DFT results

DFT-r2SCAN predicts that the O interstitial at SiO₂/polar GaN interfaces (5.1 Å into the GaN from interface 2, the N face, (000-1), of GaN against SiO2, bonded to 4 Ga at charge +2, bonded to 3 Ga at charge -2) (remark: one site in one model; a metastable level in HSE06; includes a wider rearrangement of the stack; the defect moves or rebonds away from this site; the same calculation in HSE06 missed its lab check) has an E(+2/0) − E_V, with E_V of GaN of 1.06 eV.